Computed values

## zircon-type ZrSiO4, P_Si–P_Si pair, charge 0
r2SCAN results
remark: such values missed their lab check
ΔEB(Si 2p) w.r.t. perfect bulk (initial-state approx., 1 atom, 4.0 Å from defect center): 0.03 eV
ΔEB(O 1s) w.r.t. perfect bulk (initial-state approx., 1 atom, 4.1 Å from defect center): 0.90 eV
mean initial-state O 1s binding energy shift of 2 atoms at 4.4 Å from the defect centre, relative to the pristine crystal: -0.23 eV

## 4H-silicon carbide, Mg_Si–N_C pair, 4H polytype, charge -1, on the Si site with 4 C at 1.88 to 1.89 Å and the C site with 4 Si at 1.88 to 1.90 Å
r2SCAN results
remark: such values missed their lab check; the frozen core may make Si's shifts 10 to 20% too large
mean initial-state Si 2p binding energy shift of 3 atoms at 2.3 Å from the defect centre, relative to the pristine crystal: 0.17 eV
mean initial-state Si 2p binding energy shift of 3 atoms at 3.3 Å from the defect centre, relative to the pristine crystal: -0.62 eV
mean initial-state Si 2p binding energy shift of 2 atoms at 4.0 Å from the defect centre, relative to the pristine crystal: -0.64 eV